## (OH + H)/Ge(100)-(2×1) with one pair on every dimer and all pairs oriented alike along the row, band of the rock of CH3 bonded to Si (the highest in wavenumber of 3 such; 3 modes per cell) at the reacting site after the step O-H* + SiMe3(NMe2) → O-SiMe3* + HNMe2, computational cell 1.3 nm² in area
r2SCAN+rVV10 results
remark: not checked against measurements; this method's intensities are noisy on Si and Ge, and weak ones by twofold or more; the product may have lower forms
IR intensity per cell with the field normal to the surface: 18 km/mol

## C dangling bond (backed by three Si, a C adatom over a second-layer C) with added F near the interface of SiO2 on the polar faces of 4H-SiC, in a-SiO2 0.4 Å from interface 1, the Si-face 4H-SiC(0001)/a-SiO2 interface
hybrid DFT (HSE06) results
remark: one site in one model; the site was built around H, so may be tight; a lower structure may be missing; not checked against measurements
binding energy with respect to atomic F (positive = exothermic binding), q = 0 → 0: 4.76 eV
energy gained on binding a free F atom with the Fermi level at the top of the 4H-SiC valence band: 2.27 eV
Eb vs. free F atom (EF = Ev + Eg/2 in 4H-SiC, > 0 if bound): 3.84 eV
energy cost of removing the bound F as a free atom with EF at the conduction band edge of 4H-SiC: 4.76 eV

## interstitial S at the 52.2° Σ75 asymmetric GB in bcc Mo with (3 -4 0)/(2 -11 10) planes, site ranked 13 of 93 by stability with a machine-learned interatomic potential (1 = most stable), 0.67 solute atoms/nm²
PBEsol + Landauer transport results
remark: the same calculation in r2SCAN missed its lab check on pure metals' clean boundaries
added area-specific resistance vs. the undoped boundary: 0.019 fΩ m²
specific resistance: 0.925 fΩ m²
average electron reflection coefficient, incident from the (3 -4 0) grain: 53.3 %
average electron reflection coefficient, incident from the (2 -11 10) grain: 52.6 %
areal Landauer conductance: 0.5723 ×10¹⁵ S/m²

## monoclinic Ga2O3, N-for-O substitution, charge state +1, at the O site coordinated by 3 Ga at 1.84–1.94 Å
DFT (r2SCAN) results
O Bader charge (one atom, 1.6 Å from the defect center): -0.92 e
average Bader charge of 2 Ga atoms 2.0 Å from the defect center (lower-valued of 2 types at that distance): 1.84 e
partial charge q from Bader analysis of one Ga atom 2.0 Å away from the defect center, the higher in signed value of 2 types there: 1.95 e
O Bader charge (mean of 2 atoms, 2.7 Å from defect centre): -1.30 e
O Bader charge (mean of 2 atoms, 2.8 Å from defect centre): -1.30 e
Ga Bader charge (mean of 2 atoms, 2.9 Å from defect centre): 1.89 e

## the reaction CH3CH(CH3)CH2C(CH3)CH3* → CH3CH(CH3)CHC(CH3)CH3* + H* on Ru(10-15)
rev-vdW-DF2 results
remark: not checked against measurements
ΔE of reaction with adsorbates at infinite separation: -0.66 eV

## low-density a-InGaZnO4 model with ρ = 5.53 g·cm⁻³, O atom (bonded to 1 Ga and 2 Zn at 1.80 to 1.94 Å), defect-free, melt-quenched sample 6
HSE06 on r2SCAN geometries results
remark: such values missed their lab check; a learned potential made the glass
C_Q(¹⁷O): 5.54 MHz

## W (Im-3m, #229), freestanding 2.92 nm (110) film, thickness 13 ML, temperature 300 K, current direction [001]
RPBE on rescaled r2SCAN geometries results
remark: not checked against measurements
ballistic-limit G/W: 37.7 G₀/nm
area-normalized ballistic conductance: 0.994 ×10¹⁵ S/m²
per-area ballistic conductance ratio (G/A)/(G/A)_bulk: 1.10
conductivity ratio σ/σ_bulk assuming equal, constant relaxation times: 0.965

## gadolinium-doped Hf0.5Zr0.5O2 in the polar Pca2_1 phase, Gd on 6.25% of cation sites with compensating V_O on 1.56% of O sites, (001) film, -2% biaxial strain, Hf15Zr15Gd2O63 SQS cell, homogeneous polarization switching via the tetragonal phase
DFT (PBEsol) results
remark: not checked against measurements
activation barrier for ferroelectric switching: 42.9 meV per formula unit
energy of the polarization-reversed state with respect to the starting state, for a fixed dopant arrangement: 21.9 meV per formula unit
spontaneous polarisation along c, taken as half the switched charge: 54.2 μC/cm²